Simulation summary

Crystal  Symmetry  Method  Result
HfIr2Cu  P4/mmm  r²SCAN  Im ε_inter at ħω = 0.5 eV 53; Im ε_inter at ħω = 0.75 eV 30; Im ε_inter at ħω = 1 eV 17; Im ε_inter at ħω = 1.25 eV 20; Im ε_inter at ħω = 1.5 eV 27; Im ε_inter at ħω = 2 eV 31
tetragonal Ca₂Pd₄GaSb₃  P-4m2  r²SCAN  Im ε_inter at ħω = 0.5 eV 61; Im ε_inter at ħω = 0.75 eV 33; Im ε_inter at ħω = 1 eV 24; Im ε_inter at ħω = 1.25 eV 19; Im ε_inter at ħω = 1.5 eV 17; Im ε_inter at ħω = 2 eV 8.7
orthorhombic Mg₂Pd₅Zn  Pbam  r²SCAN  Im ε_inter at ħω = 3 eV 9.7; Im ε_inter at ħω = 5 eV 4.7
tetragonal Sr₂PdAu₄Sn₃  P-4m2  r²SCAN  Im ε_inter at ħω = 3 eV 6.7; Im ε_inter at ħω = 5 eV 6.5
Ca3Au2Sn  P4/mmm  r²SCAN  Im ε_inter at ħω = 3 eV 6.2; Im ε_inter at ħω = 5 eV 4.8
rhombohedral La₈SiSe₄S₃  R-3m  r2SCAN+rVV10  Im ε_inter at ħω = 3 eV 4.1; Im ε_inter at ħω = 5 eV 6.5
tetragonal MgRuSn₄  I4/mcm  r²SCAN  Im ε_inter at ħω = 0.5 eV 12; Im ε_inter at ħω = 0.75 eV 19; Im ε_inter at ħω = 1 eV 24; Im ε_inter at ħω = 1.25 eV 34; Im ε_inter at ħω = 1.5 eV 36; Im ε_inter at ħω = 2 eV 28
cubic Ni₆AuZnN₂  Fm-3m  r²SCAN  Im ε_inter at ħω = 3 eV 11; Im ε_inter at ħω = 5 eV 12
orthorhombic TaRuP  Pnma  r²SCAN  Im ε_inter at ħω = 0.5 eV 28; Im ε_inter at ħω = 0.75 eV 24; Im ε_inter at ħω = 1 eV 27; Im ε_inter at ħω = 1.25 eV 32; Im ε_inter at ħω = 1.5 eV 34; Im ε_inter at ħω = 2 eV 29
tetragonal YAgAuSi₂  I-4m2  r²SCAN  Im ε_inter at ħω = 3 eV 16; Im ε_inter at ħω = 5 eV 8.7
MgW4Ir5  P4/mmm  r²SCAN  Im ε_inter at ħω = 3 eV 24; Im ε_inter at ħω = 5 eV 14
FeRh2Pd  R-3m  r²SCAN  Im ε_inter at ħω = 0.5 eV 147; Im ε_inter at ħω = 0.75 eV 83; Im ε_inter at ħω = 1 eV 50; Im ε_inter at ħω = 1.25 eV 42; Im ε_inter at ħω = 1.5 eV 40; Im ε_inter at ħω = 2 eV 25